Computed values

According to DFT-PBEsol, Pt2Ge [P63/mmc] has a theoretical density of 16.73 g cm⁻³, an average nearest-neighbour interatomic distance of 2.567 Å, an a-axis lattice constant of 4.199 Å, a unit cell dimension c of 6.014 Å and a mean first-shell distance ⟨R⟩ for the Pt site of 2.826 Å.
At the DFT-PBE level, SiGe2 [Pnnm] shows a theoretical density of 5.136 g cm⁻³, an average nearest-neighbour interatomic distance of 2.544 Å, an a-axis lattice constant of 5.830 Å, a lattice constant b of 6.524 Å, a unit cell dimension c of 2.947 Å and an average distance from the Si site to its 6 nearest neighbors of 2.607 Å.